DFT results

At the r2SCAN level, B on the Ga site next to Mg on the Ga site (B$_\text{Ga}$–Mg$_\text{Ga}$) in gallium arsenide (GaAs) (q = -1) (remark: such values missed their lab check; one k-point can split like atoms by about 0.3 eV) shows an initial-state As 3d core-level binding energy shift relative to the pristine crystal for an atom 1.3 Å from the defect center of -0.52 eV, an As 3d binding-energy shift from the defect-free crystal in the initial-state approximation (average of 2 atoms 2.9 Å from the defect center) of 0.03 eV, an As 3d binding-energy shift from the defect-free crystal in the initial-state approximation (average of 2 atoms 3.3 Å from the defect center) of -0.76 eV, an initial-state As 3d core-level binding energy shift relative to the pristine crystal for an atom 4.0 Å from the defect center of 0.04 eV and an initial-state As 3d core-level binding energy shift relative to the pristine crystal for an atom 4.3 Å from the defect center of -0.72 eV.